- clean Cu(111) vs. methylated amorphous SiO2 as a proxy for SiOCH, with Si-CH3 and OH densities of 2.8 and 1.4 nm⁻², initial uptake of bis(ethylcyclopentadienyl)ruthenium after the inhibitor 2,2,6,6-tetramethyl-3,5-heptanedione (enol) (100 Pa; a full layer wherever it stays), precursor supplied at 10 Pa: transition-state theory on rev-vdW-DF2//r2SCAN+rVV10 (no better than guessing on published processes) (remark: this method missed its lab check on sticking probabilities; first steps on ideal surfaces, not a film's selectivity; one patch of a glass that a learned potential made; the limits are for a further step that takes 1 s or no time; the slab may have a lower form; this approach missed its lab check on selectivity; uptake on Cu(111) may be too high; uptake on SiOCH may be too high) lower limit of log10 of the uptake rate on Cu(111) over that on SiOCH (150 °C) 12.1, lower limit of log10 of the uptake rate on Cu(111) over that on SiOCH (250 °C) 11.2, lower limit of log10 of the uptake rate on Cu(111) over that on SiOCH (350 °C) 8.9, upper limit of log10 of the uptake rate on Cu(111) over that on SiOCH (150 °C) 17.2, upper limit of log10 of the uptake rate on Cu(111) over that on SiOCH (250 °C) 13.0, upper limit of log10 of the uptake rate on Cu(111) over that on SiOCH (350 °C) 10.4